Calculations on wurtzite Al0.67Sc0.33N with Ca on 12.5% of the cation sites and compensating vacancies on 4.17% of the N sites (stress-free, one quasi-random Al26Sc16Ca6N46 cell) with DFT-r2SCAN (remark: linear only in small strains) yield a longitudinal acoustic velocity along c (open circuit) of 8.02 km/s.
Calculations on wurtzite AlN with Y on 33.3% of the cation sites ((0001) film at -2% biaxial strain, one quasi-random Al32Y16N48 cell) with DFT (LDA) (remark: not checked against measurements) yield a longitudinal acoustic velocity along c (open circuit) of 8.07 km/s.
With DFT (LDA), we obtain for wurtzite AlN doped with 16.7% Sb on the cation sites (zero stress, one Al₄₀Sb₈N₄₈ special quasirandom structure (SQS)) (remark: the gap is narrow, which makes responses unsure) a longitudinal acoustic velocity along c (open circuit) of 8.74 km/s.
Calculations on wurtzite GaN co-doped with Mg (8.33% of cation sites) and Si (8.33% of cation sites) (zero stress, one Ga₄₀Mg₄Si₄N₄₈ special quasirandom structure (SQS)) with DFT-r2SCAN (remark: not checked against measurements) yield a longitudinal acoustic velocity along c (open circuit) of 8.24 km/s.
With DFT (LDA), we obtain for wurtzite-type ZnO with magnesium on 50% of the cation sites, filling adjoining basal planes sequentially (Zn₂₄Mg₂₄O₄₈ cell at its equilibrium lattice parameters) (remark: not checked against measurements) a longitudinal acoustic velocity along c (open circuit) of 7.08 km/s.
With DFT-PBEsol, we obtain for wurtzite GaN doped with 25% B on the cation sites (zero stress, one Ga₃₆B₁₂N₄₈ special quasirandom structure (SQS)) (remark: not checked against measurements) a longitudinal acoustic velocity along c (open circuit) of 8.34 km/s.
With r2SCAN+rVV10, we obtain for O-doped wurtzite Al₀.₇₅Sc₀.₂₅N with O on 6.25% of anion sites and charge-compensating vacancies on 2.08% of cation sites ((0001) film, +2% biaxial strain, one Al₃₅Sc₁₂N₄₅O₃ SQS) (remark: not checked against measurements) a longitudinal acoustic velocity along c (open circuit) of 8.96 km/s.
Calculations on wurtzite Al₀.₇₅Sc₀.₂₅N doped with Zr (6.25% of cation sites), charge-compensated by cation vacancies (2.08% of cation sites) ((0001) film, 0% biaxial strain, one Al₃₂Sc₁₂Zr₃N₄₈ SQS) with DFT (LDA) (remark: not checked against measurements) yield a longitudinal acoustic velocity along c (open circuit) of 8.53 km/s.